First-principles data

| compound | symmetry | case | method | remark | equilibrium activation energy for diffusion by the Mo vacancy mechanism, relative to its most stable site (Mo-rich limit) [eV] | C-rich equilibrium activation enthalpy of diffusion via V_Mo, with its most stable site as the zero of energy [eV] |
|---|---|---|---|---|---|---|
| C1 Mo1 | P-6m2 | Cr in solid solution, rich limits set by the pure elements or spontaneous vacancies, ignoring other compounds | RPBE on r2SCAN geometries | the same calculation in r2SCAN missed its lab check | 8.48 | 8.11 |